{"formula": "LaRhIn4", "sg": "Cmcm", "xc": "r2SCAN", "G [GPa]": 33.7, "Young modulus [GPa]": 88.0, "Poisson ratio (ν)": 0.31, "density [g/cm3]": 8.17, "bulk modulus under hydrostatic loading [GPa]": 75.5, "elastic anisotropy (universal index)": 0.58}
{"formula": "CdO", "sg": "P63/mmc", "xc": "r2SCAN", "G [GPa]": 25.1, "Young modulus [GPa]": 70.5, "Poisson ratio (ν)": 0.40, "density [g/cm3]": 6.96, "bulk modulus under hydrostatic loading [GPa]": 120, "elastic anisotropy (universal index)": 2.2, "experimental value": "CdO (Fm-3m): density 8.15 g/cm³ (293 K, crystalline); CdO (monteponite, Fm-3m): bulk modulus 148 GPa (298 K, isothermal, K' fixed at 4)"}